First-principles data

DFT-r2SCAN run on CeMnSi(001) slab (P4/nmm, No. 129) finished: WF = 2.44 eV
DFT-r2SCAN run on NiCuSb2(11-21) slab (P-3m1, No. 164), without spin polarization finished: WF = 4.66 eV